Computed values

DFT (PBEsol) gives Sc4SbS2 [Cmcm, #63] (remark: without LO-TO splitting) a highest optical phonon frequency at Γ of 406 1/cm. PET-OMAD-S (machine-learned potential) gives PbPt5Ge [P4/mmm, #123] (remark: without LO-TO splitting) a highest optical phonon frequency at Γ of 240 1/cm. DFT (PBEsol) predicts that RbClF [I4/mmm, #139] (remark: without LO-TO splitting) has a highest optical phonon frequency at Γ of 424 1/cm. MACE-MPA-0 (machine-learned potential) gives ordered Cs0.5Rb1.5RhSb2 [Amm2, #38] (remark: without LO-TO splitting) a highest optical phonon frequency at Γ of 216 1/cm. MACE-MPA-0 (machine-learned potential) gives Hf8In [I4/mmm] (remark: without LO-TO splitting) a highest optical phonon frequency at Γ of 125 1/cm. GFN1-xTB (tight binding) predicts that ordered In0.2Ga0.8P0.8Sb0.2 [Imm2, #44] (remark: without LO-TO splitting) has a highest optical phonon frequency at Γ of 353 1/cm. DFT (r2SCAN) gives Ge2MgSSe2 [P-3m1] (remark: without LO-TO splitting) a highest optical phonon frequency at Γ of 279 1/cm. EAM (force field) predicts that Mo4TaTi [Cmmm, #65] (remark: without LO-TO splitting) has a highest optical phonon frequency at Γ of 283 1/cm. hybrid DFT (HSE06) predicts that Bi2ZnZr6 [P-62m, #189] (remark: without LO-TO splitting) has a highest optical phonon frequency at Γ of 256 1/cm. PET-MAD-S 1.6 (machine-learned potential) predicts that GaCdCuIr [I-4m2, #119] (remark: without LO-TO splitting) has a highest optical phonon frequency at Γ of 195 1/cm. DFT (PBEsol) predicts that InAl4PAs4 [R3m] (remark: without LO-TO splitting) has a highest optical phonon frequency at Γ of 427 1/cm. DFT (PBEsol) gives AuPd2Ta [R-3m, #166] (remark: without LO-TO splitting) a highest optical phonon frequency at Γ of 210 1/cm. PET-OMat-S (machine-learned potential) gives Co2W5CrMo4 [C2/m, #12] (remark: without LO-TO splitting) a highest optical phonon frequency at Γ of 348 1/cm. MACE-MPA-0 (machine-learned potential) gives RhLa2CaO6 [R-3, #148] (remark: without LO-TO splitting) a highest optical phonon frequency at Γ of 575 1/cm. MACE-MPA-0 (machine-learned potential) gives Ni3SrO4 [Cmmm, #65] (remark: without LO-TO splitting) a highest optical phonon frequency at Γ of 371 1/cm. DFT (PBEsol) predicts that Sn2AlZnBa3 [Imm2, #44] (remark: without LO-TO splitting) has a highest optical phonon frequency at Γ of 289 1/cm.